Calculated properties

Within DFT (r2SCAN), the ThPt5Si (111) surface (space group P4/mmm) is found to have an E_surf of 1.48 J m-2.